Calculated properties

## TiMo$_{3}$S$_{6}$Te$_{2}$ (P3m1)
r²SCAN+D3(BJ) results
heat of formation: -0.9 eV atom⁻¹

## ordered In$_{0.5}$Ga$_{0.5}$As (R$\bar{3}$m)
HSE06 results
heat of formation: -0.2 eV atom⁻¹

## ThSF$_{2}$ (Pmmn)
MS0 results
heat of formation: -3.4 eV atom⁻¹

## strontium platinum iodide Sr$_{2}$PtI (P2$_{1}$/m)
WC results
remark: doubtful: it includes the strain energy of another functional's geometry
heat of formation: -1.2 eV atom⁻¹

## Cd-Pt-Ag compound Cd$_{3}$Pt$_{4}$Ag (I4/mmm)
PET-OMAD-S (machine-learned potential) results
heat of formation: -0.2 eV atom⁻¹

## manganese chromium telluride MnCr$_{2}$Te$_{4}$ (P$\bar{1}$)
AM05 results
remark: doubtful: it includes the strain energy of another functional's geometry
heat of formation: -0.1 eV atom⁻¹

## BiScSeTe$_{2}$ (R$\bar{3}$m)
LDA results
remark: doubtful: it includes the strain energy of another functional's geometry
heat of formation: -0.8 eV atom⁻¹

## Ba$_{3}$Sr$_{3}$As$_{4}$P$_{2}$ (P$\bar{6}$2m)
r2SCAN results
heat of formation: -1.3 eV atom⁻¹

## CaH$_{4}$O$_{2}$BrCl (Cm)
MACE-MPA-0 (machine-learned potential) results
remark: doubtful
heat of formation: -1.6 eV atom⁻¹

## ordered Sn$_{0.5}$Ge$_{0.2}$Si$_{0.3}$ (Imm2)
LDA results
heat of formation: 0.1 eV atom⁻¹

## Cu2SnS3 (Imm2)
SG4 results
heat of formation: -0.3 eV atom⁻¹
lab value: Cu2SnS3 (phase not stated): formation enthalpy = -263.79 kJ/mol (298 K, from measured reaction enthalpy plus reference data)

## hafnium cobalt silicide Hf$_{4}$CoSi (I422)
PBEsol results
heat of formation: -0.5 eV atom⁻¹

## Ba2Cu2CoO2Se2 (I4/mmm)
LDA results
remark: doubtful: it includes the strain energy of another functional's geometry
heat of formation: -1.4 eV atom⁻¹

## Ti-W compound TiW (Fd$\bar{3}$m)
OFR2 results
heat of formation: 0.0 eV atom⁻¹

## VSi$_{2}$C$_{3}$ (P3m1)
PBEsol results
heat of formation: 0.0 eV atom⁻¹

## Mg2Y3Sc (P4/mmm)
MACE-MPA-0 (machine-learned potential) results
heat of formation: 0.0 eV atom⁻¹

## barium aluminum gallium telluride Ba$_{2}$AlGa$_{3}$Te$_{8}$ (P$\bar{4}$2m)
PET-OMAD-S (machine-learned potential) results
heat of formation: -0.8 eV atom⁻¹

## Y-Pt-Au compound Y$_{2}$PtAu (Fm$\bar{3}$m)
PBEsol results
heat of formation: -1.0 eV atom⁻¹

## Re3FeB4 (Pm)
BEEF-vdW results
remark: doubtful
heat of formation: -0.2 eV atom⁻¹

## ordered In$_{0.5}$Al$_{0.5}$Se (C2/c)
SG4 results
heat of formation: -0.6 eV atom⁻¹

## Ca-Y-Pt-Zn compound CaY$_{3}$Pt$_{4}$Zn$_{2}$ (C2)
PBEsol results
heat of formation: -1.0 eV atom⁻¹

## lead hafnium titanium oxide Pb$_{2}$HfTiO$_{6}$ (Cm)
SCAN+rVV10 results
heat of formation: -2.7 eV atom⁻¹

## Al4AsSb3 (Amm2)
PET-OMat-S (machine-learned potential) results
heat of formation: -0.2 eV atom⁻¹

## Ca-Rh-Ni compound CaRhNi (Imma)
PET-OMat-S (machine-learned potential) results
heat of formation: -0.3 eV atom⁻¹

## Zr-Ir-Zn compound ZrIr$_{2}$Zn (P4/mmm)
BEEF-vdW results
heat of formation: -0.7 eV atom⁻¹

## CaGa$_{4}$P$_{4}$S (R3m)
HSE06 results
remark: doubtful: it includes the strain energy of another functional's geometry
heat of formation: -0.7 eV atom⁻¹

## lanthanum copper gallium germanide LaCu$_{2}$GaGe (I4mm)
LDA results
heat of formation: -0.5 eV atom⁻¹

## molybdenum gold carbide Mo$_{2}$AuC (R3m)
HSE06 results
heat of formation: 0.1 eV atom⁻¹

## In$_{4}$SOTe$_{4}$ (Imm2)
MACE-MPA-0+D3(BJ) (machine-learned potential) results
heat of formation: -0.3 eV atom⁻¹

## indium tin telluride In$_{2}$SnTe$_{5}$ (P1)
r2SCAN results
heat of formation: -0.3 eV atom⁻¹

## Al$_{6}$PSb$_{5}$ (Pmm2)
PBEsol results
heat of formation: -0.2 eV atom⁻¹

## Nb-Ru compound NbRu$_{3}$ (I4/mmm)
PET-OMat-S (machine-learned potential) results
heat of formation: -0.1 eV atom⁻¹